Simulation summary

substitutional Co on the Sc site at the Σ5 (210)[001] symmetric tilt grain boundary in L1₂-ordered Al$_3$Sc (lowest-energy site, one solute atom per 1.12 nm²) was studied in DFT-r2SCAN, where its shortest Co-Al distance from the solute equals 2.40 Å, its shortest Co-Sc distance from the solute equals 2.64 Å, its Hirshfeld magnetic moment of the Co solute equals 0.00 μB and its Voronoi volume of the Co solute equals 13.7 Å³.
Within DFT-r2SCAN, Co substituting for Al at the (211) twin boundary in θ-CuAl2 (most stable site, one solute atom per 0.74 nm²) is found to have a shortest Co-Al distance from the solute of 2.41 Å, a shortest Co-Cu distance from the solute of 2.66 Å, a Bader charge of the Co solute of -1.67 e, a Hirshfeld magnetic moment of the Co solute of 0.89 μB and a Voronoi volume of the Co solute of 14.4 Å³.